Calculated properties

formula  symmetry  case  method  remark  formation energy [eV]
ordered In1.5Al1.5BN4  Cmm2  neutral aluminum vacancy (V_Al) (site 2 of 2), 32-atom cell, chemical potentials of the pure elements  DFT-HSE06  doubtful: it includes the strain energy of another functional's geometry  7.94
TiNb2V3N6  P1  neutral vanadium vacancy (Vac_V) (site 3 of 3), 36-atom cell, chemical potentials of the pure elements  DFT-PBEsol  -  1.13
ordered In0.4Ga0.6As  Cm  neutral gallium self-interstitial (Ga_i), 30-atom cell, chemical potentials of the pure elements  MACE-MPA-0 (machine-learned potential)  -  1.80
WMo2Se6  -  neutral molybdenum vacancy (V_Mo) (site 1 of 2) in a sheet, 27-atom cell, chemical potentials of the pure elements  LAK  doubtful: it includes the strain energy of another functional's geometry  6.08
Ti2Pd2InSb  Fdd2  neutral palladium antisite on the indium site (Pd_In), 24-atom cell, chemical potentials of the pure elements  r²SCAN+D3(BJ)-ATM  doubtful: it includes the strain energy of another functional's geometry  1.89
ordered CdSe0.5Te0.5  P3m1  neutral hydrogen interstitial (H_i), 36-atom cell, chemical potentials of the pure elements  vdW-DF  doubtful: it includes the strain energy of another functional's geometry  2.15
Ge11SiC4  Pm  neutral Ge vacancy (site 7 of 11), 48-atom cell, from the pure elements  DFT-PBEsol  doubtful  -0.09
Zr6Al2P  P-62m  neutral zirconium self-interstitial (Zr_i), 27-atom cell, chemical potentials of the pure elements  DFT-r2SCAN  -  2.47
HfTiSnS6  -  neutral sulfur vacancy (V_S) (site 1 of 2) in a sheet, 36-atom cell, chemical potentials of the pure elements  DFT-PBEsol  -  1.01
Ti5Nb3C4  Cm  neutral boron interstitial (B_i), 24-atom cell, chemical potentials of the pure elements  r²SCAN+rVV10  -  -1.17
SnSiO3  R-3  neutral tin vacancy (V_Sn), 30-atom cell, chemical potentials of the pure elements  r²SCAN+rVV10  doubtful: it includes the strain energy of another functional's geometry  5.61
Sn3Ge7Si2  C2  neutral tin vacancy (V_Sn) (next to 3 Ge and 1 Sn), 36-atom cell, chemical potentials of the pure elements  DFT-PBEsol  -  1.18